Within PBEsol on HSE06 geometries, a Cl-on-C substitution next to a Ga-on-Si substitution (Cl(C)–Ga(Si)) in 4H-carborundum (4H polytype, charge -1, spin 1/2, on the hexagonal site of C and the hexagonal site of Si, about C1 symmetry, nucleus: Si with 4 C at 1.88 to 1.89 Å and 1 Si at 2.64 Å, 2.64 Å from the atom with the most spin) is found to have a site spin magnetisation (Voronoi-cell integration) of 0.048 electrons.

Within DD-PBE0 on HSE06 geometries, Sn on Hf's site next to interstitial O in monoclinic HfO2 [P21/c] (charge -1, spin 1/2, about C1 symmetry, nucleus: Hf with 8 O at 2.05 to 2.33 Å, 2.18 Å from the atom with the most spin) (remark: this charge is never the stable one) is found to have a site spin magnetisation (Voronoi-cell integration) of -0.012 electrons.

Within PBEsol on HSE06 geometries, a F-on-O substitution next to a La-on-Zr substitution (F(O)–La(Zr)) in monoclinic zirconium(IV) oxide [P2_1/c, No. 14] (charge +1, spin 1/2, on the O site with 3 Zr at a mean 2.09 Å, about C1 symmetry, nucleus: F with 2 Zr at 2.10 to 2.25 Å and 1 La at 2.32 Å, part of the defect, 3.11 Å from the atom with the most spin) (remark: a lower, rearranged state exists) is found to have a site spin magnetisation (Voronoi-cell integration) of 0.000 electrons.

Within DD-PBE0 on HSE06 geometries, substitutional Au next to substitutional Ge (Au(Si)–Ge(Si)) in elemental silicon (charge +1, spin 1, about Cs symmetry, nucleus: Si with 4 Si at 2.35 to 2.36 Å, 5.87 Å from the atom with the most spin) (remark: the ground state is unsure) is found to have a site spin magnetisation (Voronoi-cell integration) of 0.026 electrons.